DFT results

| compound | space group | functional | ΔEf [eV per atom] |
|---|---|---|---|
| orthorhombic Lu2ZnNi2 | Immm | DFT (PBEsol) | -0.50 |
| monoclinic AlSBr | P2_1/m | RPA@r²SCAN | -1.43 |
| tetragonal Rh4Zn3Sb | I4/mmm | r²SCAN+SOC | -0.50 |
| rhombohedral AgPSe2 | R-3m | RPA@r²SCAN | 0.09 |
| hexagonal HgCu5 | P-62m | BLYP | 0.01 |
| BaRuN3 | Pmc21 | OFR2 | -0.38 |
| cubic ZnTiH6 | Fm-3m | DFT (PBEsol) | 0.35 |
| Mg6Rh4ZnCdSi4 | Cm | SevenNet-l3i5 (machine-learned potential) | -0.47 |